formula & space group & case & theory & remark & result \\
\hline
Ca$_2$P$_2$Se$_6$ & P2$_1$/c, monoclinic & - & r2SCAN+rVV10 & - & calculated band gap 2.56 eV \\
LiAsTe$_2$ & C2/c, monoclinic & - & r2SCAN+rVV10 & without LO-TO splitting & top optical phonon 233 cm-1 \\
HgCdSiTe$_4$ & Pc, monoclinic & - & r2SCAN+rVV10 & - & net moment 0.00 μB/atom \\
LiSr$_3$TaO$_6$ & R$\bar{3}$c, rhombohedral & - & DFT-HSE06 & - & volume 14.1 Å³/atom \\
Bi$_2$(IO$_3$)$_3$(IO$_4$) & P2$_1$2$_1$2$_1$, orthorhombic & - & r2SCAN, of the electrons alone, at long wavelengths & - & refractive index 2.122; birefringence 0.197 \\
Li$_7$TlSe$_2$ & I4/mmm, tetragonal & wavelength: 633, thickness: 10 & PBE, for the best-conducting or the mean polarisation & - & energy of the lowest plasmon for the best-conducting or the mean polarisation 1.49 eV \\
KHgScSe3 & Cmcm & - & r2SCAN, of the electrons alone, at long wavelengths & - & birefringence 0.674; refractive index 2.574 \\
RbTaO$_3$ & Amm2, orthorhombic & - & DFT-r2SCAN & - & energy of formation -2.82 eV/atom \\
Zr$_3$Sb & I$\bar{4}$2m, tetragonal & - & r2SCAN+rVV10 & - & net moment 0.00 μB/atom \\
Li2Ra2MoO6 & R-3m & - & DFT-r2SCAN & - & volume 13.9 Å³/atom \\
SrAg2 & Imma & - & PBEsol with the coupling to phonons & - & Sommerfeld coefficient γ 2.93 mJ/(mol K²) \\
Pb$_2$DyTaO$_6$ & Pnma, orthorhombic & - & r2SCAN, at 0 K, by one route & - & spontaneous polarisation 0.0 μC/cm² \\
Zr2SnO5 & P21/c & - & DFT-r2SCAN & - & volume 14.9 Å³/atom \\
CsAuSe$_2$ & P4/mbm, tetragonal & - & r2SCAN+rVV10 & without LO-TO splitting & top optical phonon 227 cm-1 \\
NaMo$_6$Se$_8$ & R$\bar{3}$, rhombohedral & wavelength: 555, thickness: 200 & DFT-PBEsol & - & least plasma energy over polarisations 1.19 eV; ratio of the second-greatest to the greatest of the three principal plasma energies 1; reflectance at 555 nm 39 %; plasmonic quality −ε1/ε2 at 555 nm 0.00; lightness L* 69; redness a* 7 \\
Li$_2$CeIBr$_5$ & Cm, monoclinic & - & the Bethe-Salpeter equation (on r2SCAN's bands) & - & binding energy of the lowest singlet exciton by the Bethe-Salpeter equation 1.295 eV; height of the first bright exciton above the lowest singlet 755 meV; total oscillator strength of the first bright exciton 0.14 per nm³; height of the lowest singlet exciton above the lowest triplet 38.3 meV \\